When Hg2WO4 [C2/c] is calculated with HSE, the theoretical band-gap energy is 2.6 eV.

We ran r²SCAN on a neutral missing magnesium atom in Be1 Mg1 Se2 [I-42d] and found that its ΔM_tot per vacancy is 0.00 μ_B.

When B1 Cs24 O48 Pr8 Sb15 [P3m1] is calculated with r²SCAN, the ΔEf is -2.1 eV per atom.

We ran the study of a defect (r²SCAN+rVV10, against HSE06's band edges, with one trapped carrier's self-interaction removed) on Be on B's site in h-BN [P63/mmc] and found that its formation energy of the defect with the Fermi level at mid-gap, under growth conditions that favour it is 1.49 eV.

When C1 V2 [P-3m1] is calculated with r²SCAN, the crystallographic density Dx is 5.86 g/cm3, the cohesion energy is 6.21 eV per atom and the total DOS at the Fermi energy is 0.352 per eV per atom. As measured, it has a density of 5.75 g/cm³ (Mo2C type, x-ray).

When tungsten dissolved at low concentration in Au1 Ta5 [Cmmm] is calculated with r²SCAN, the enthalpy of solution of W is -0.65 eV, the solution energy of W referenced to its chemical potential at saturation is -0.45 eV and the volume change per W solute atom is -1.0 Å^3.

We ran r²SCAN on Ca3 Sn1 Te4 [P4/mmm] and found that its magnetization M is 0.0 μB/atom.

When BeZn8In7P8S8 [R3m] is calculated with B3LYP, the magnetization M is 0.0 μB/atom.

When In2 Li1 Ru1 [Fm-3m] is calculated with r²SCAN, the ΔEf is -0.2 eV per atom.

We ran a fit to the RPA's screening (on r²SCAN's bands) on Mg1 O4 Te1 [P2/c] and found that its range-separation parameter is 1.45 Å⁻¹.

We ran HSE on Al1 O4 Sb1 [Cmmm] and found that its electron Fermi-surface complexity factor calculated with the HSE06 hybrid functional is 1, its effective mass m* of electrons along the axis of smallest mass from the HSE06 hybrid functional is 0.28 m₀, its HSE06 electron effective mass along the heaviest direction is 0.43 m₀, its assured electron complexity factor (HSE06) is 1, its assured HSE06 electron DOS effective mass is 0.32 m₀ and its smallest vertical energy difference, up to 5 eV, between the electron band and the next band near the conduction band edge in HSE06 is 3.57 eV.

We ran r²SCAN on Nb6 Pd1 Pt1 [Pm-3] and found that its theoretical band-gap energy is 0.0 eV.